Calculated properties

wurtzite AlN [P63mc, #186], Li incorporated on the Al sublattice (LiAl); HSE06; dNN(Li–N) at q = +4 1.89 Å; off-center distance of the Li dopant, charge state +4 1.40 Å; dNN(Li–N) at q = 0 1.88 Å; off-center distance of the Li dopant, charge state 0 0.20 Å; dNN(Li–N) at q = -1 1.95 Å; off-center distance of the Li dopant, charge state -1 0.17 Å
cubic BN, Li interstitial defect (Li(i)); HSE06; dNN(Li–N) at q = +1 1.61 Å